Simulation summary

Formula	Symmetry	Case	Method	Remark	Result
Ba3Al4Ge4	Immm	-	r²SCAN, for the best-conducting or the mean polarisation	-	first plasmon energy Ep (best-conducting or mean polarisation) 12.25 eV
CsTaO3	R-3	-	r²SCAN	-	average volume per atom 18.1 Å^3/atom
Zr3InC	Pm-3m	-	r²SCAN, from the optical spectrum	-	ωp,intra 3.26 eV
titanium nitride fluoride	P4/nmm	-	r²SCAN+D4	-	average volume per atom 11.3 Å^3/atom
Ca2MgP2	Cmc21	-	HSE06	-	calculated E_gap 2.09 eV
GaAlAs2	R3m	-	r²SCAN	-	high-frequency dielectric constant ε∞ 9.68
Na16O7	Fm-3m	gap: G0W0	the Bethe-Salpeter equation (on r²SCAN's bands)	-	BSE binding energy of the lowest singlet exciton 0.308 eV; total oscillator strength of the first bright excitonic transition 4.49 per nm³; lowest bright exciton oscillator strength for optimally polarised light 4.5 per nm³; energy of the lowest singlet exciton relative to the lowest triplet 327.7 meV
In2Se2S	R3m	-	rev-vdW-DF2	-	D_calc 5.28 g/cm³
SrGe2Br6	P212121	-	r²SCAN+rVV10	-	enthalpy of formation -1.15 eV per atom
Th3Ge2	P4/mbm	-	r²SCAN	-	ρph(300 K) along the best-conducting direction (r2SCAN) 58.79 μΩ-cm; ρ_max/ρ_min over crystal directions in r2SCAN 1.25; phonon-limited resistivity at 77 K from the Ziman formula (r2SCAN) 13.37 μΩ-cm; r2SCAN phonon-limited TCR at 300 K 0.343 % per K; Drude relaxation time at 300 K (r2SCAN) 8.5 fs; Drude plasma frequency calculated with r2SCAN 3.03 eV
RbGaO2	Pbca	-	HSE06, on the structure from r²SCAN	-	ion-clamped dielectric constant from the HSE06 hybrid functional 2.93
Na3WO3N	Pmn21	-	r²SCAN	-	calculated E_gap 3.83 eV
Sc2N	P-3m1	-	r²SCAN	-	magnetic moment 0.00 μB per atom
LiCaCd2	Fm-3m	-	PBEsol	-	magnetic moment 0.00 μB per atom
ammonium bromide	P-43m	-	HSE06	-	calculated E_gap 5.50 eV
TiZnAl	Imma	-	r²SCAN	-	enthalpy of formation -0.37 eV per atom
potassium perrhenate	I41/amd	-	r²SCAN	without LO-TO splitting	highest optical phonon frequency at Γ 1009 cm⁻¹
SrCd3Ge	I4mm	-	PBEsol with the coupling to phonons	-	electronic specific heat coefficient γ 3.98 mJ/(mol K²)
enargite-type copper thiophosphate	-	-	r²SCAN	-	D_calc 4.24 g/cm³; energy above the convex hull of competing phases -64 meV atom⁻¹; cohesion energy 3.73 eV per atom
cadmium cyanamide	R-3m	-	DD-RSH-CAM with spin-orbit coupling	-	calculated Eg^dir − Eg (DD-RSH-CAM) 0.02 eV
Li2Si7O15	Aem2	-	r²SCAN+rVV10	-	enthalpy of formation -2.96 eV per atom
Li2CaIn	Fm-3m	-	PBEsol	-	direction-averaged CLTE (PBEsol, full QHA, T = 300 K) 35.1 ×10⁻⁶ K⁻¹; PBEsol thermal expansion mode cancellation ratio −α_neg/α_pos at 300 K 0.0 %
Rb2NbVO6	P21/m	-	r²SCAN	-	D_calc 3.82 g/cm³; energy above the convex hull of competing phases 54 meV atom⁻¹; cohesion energy 5.55 eV per atom
LaZnPO	R-3m	-	r²SCAN	-	enthalpy of formation -2.09 eV per atom